DFT results

Calculations on a surface Ir atom (bonded to H and 9 Ir, and to Si of the adsorbate; 0.2 Å above the adsorbate-free surface's top heavy atom; one of 2 alike) beside reacted SiH3 (split into SiH (on Ir) and 2 × H (on Ir)) on bare Ir(111) (coverage 0.98 per nm²) with PBEsol ΔSCF on r²SCAN+rVV10 geometries (remark: its lab check passed, but had no case like this; other products may be lower) yield a core-level Ir 4f7/2 binding energy (from the Fermi level, calibrated to one measured line) of 60.71 eV and a core-level Ir 4f7/2 binding-energy shift (relative to the substrate's own line) of -0.10 eV.